DFT results

| Crystal | Space group | System | Method | Remark | Result |
|---|---|---|---|---|---|
| CoSi2 | Fm-3m | interstitial F | DFT-PBEsol | not checked against measurements | ΔEf relative to the most stable F site (Co-rich limit set by E_f = 0 for a native defect) 1.00 eV; ΔEf relative to the most stable F site (Si-rich limit set by E_f = 0 for a native defect) 1.86 eV; relative formation energy of F (most stable site = 0) at chemical potentials midway between the two limits 1.43 eV |
| TiSi | Pnma | off-center F on the Si site | RPBE | not checked against measurements | ΔEf relative to the most stable F site (Ti-rich limit set by E_f = 0 for a native defect) 0.00 eV; ΔEf relative to the most stable F site (Si-rich limit set by E_f = 0 for a native defect) 1.27 eV; relative formation energy of F (most stable site = 0) at chemical potentials midway between the two limits 0.00 eV |
| Ir | Fm-3m | F on Ir's site | DFT-r2SCAN | not checked against measurements; may not be converged with the cell's size | site energy of F relative to its most favourable site, E_f − E_f,min 0.00 eV |
| Al₃Nb | I4/mmm | off-center F on the Al site, Al sublattice 4d, Strukturbericht D0_22 | RPBE | not checked against measurements | ΔEf relative to the most stable F site (Al-rich limit set by E_f = 0 for a native defect) 3.53 eV; ΔEf relative to the most stable F site (Nb-rich limit set by E_f = 0 for a native defect) 0.29 eV; relative formation energy of F (most stable site = 0) at chemical potentials midway between the two limits 1.63 eV |
| ZrSi2 | Cmcm | F on Zr's site | DFT-PBEsol | not checked against measurements; a host atom left its site as it relaxed | ΔEf relative to the most stable F site (Zr-rich limit set by E_f = 0 for a native defect) 4.13 eV; ΔEf relative to the most stable F site (Si-rich limit set by E_f = 0 for a native defect) 0.00 eV; relative formation energy of F (most stable site = 0) at chemical potentials midway between the two limits 1.39 eV |
| Ru₂Al₃ | I4/mmm | off-center F on the Al site, 2a sublattice of Al | DFT-r2SCAN | not checked against measurements | ΔEf relative to the most stable F site (Ru-rich limit set by E_f = 0 for a native defect) 1.92 eV; ΔEf relative to the most stable F site (Al-rich limit set by E_f = 0 for a native defect) 5.38 eV; relative formation energy of F (most stable site = 0) at chemical potentials midway between the two limits 3.60 eV |
| Mo₃Al | Pm-3n | off-center F on the Al site | RPBE | not checked against measurements | ΔEf relative to the most stable F site (Mo-rich limit set by E_f = 0 for a native defect) 0.00 eV; ΔEf relative to the most stable F site (Al-rich limit set by E_f = 0 for a native defect) 1.76 eV; relative formation energy of F (most stable site = 0) at chemical potentials midway between the two limits 0.50 eV |
| NiSi2 | Fm-3m | off-center F on Ni's site | RPBE | not checked against measurements; the real crystal may never be dilute in its defects | ΔEf relative to the most stable F site (Ni-rich limit set by E_f = 0 for a native defect) 1.35 eV; ΔEf relative to the most stable F site (Si-rich limit set by E_f = 0 for a native defect) 0.00 eV; relative formation energy of F (most stable site = 0) at chemical potentials midway between the two limits 0.36 eV |
| MoSi2 | I4/mmm | interstitial F | DFT-r2SCAN | not checked against measurements | ΔEf relative to the most stable F site (Mo-rich limit set by E_f = 0 for a native defect) 3.45 eV; ΔEf relative to the most stable F site (Si-rich limit set by E_f = 0 for a native defect) 4.28 eV; relative formation energy of F (most stable site = 0) at chemical potentials midway between the two limits 1.97 eV |
| Ni₂Si | Pnma | F at the Si position (FSi) | RPBE | not checked against measurements | ΔEf relative to the most stable F site (Ni-rich limit set by E_f = 0 for a native defect) 0.00 eV; ΔEf relative to the most stable F site (Si-rich limit set by E_f = 0 for a native defect) 2.37 eV; relative formation energy of F (most stable site = 0) at chemical potentials midway between the two limits 0.84 eV |
| Al3Ti | I4/mmm | F on Al's site, the 2b Al site, D022 structure | RPBE | not checked against measurements | ΔEf relative to the most stable F site (Al-rich limit set by E_f = 0 for a native defect) 1.88 eV; ΔEf relative to the most stable F site (Ti-rich limit set by E_f = 0 for a native defect) 0.11 eV; relative formation energy of F (most stable site = 0) at chemical potentials midway between the two limits 0.68 eV |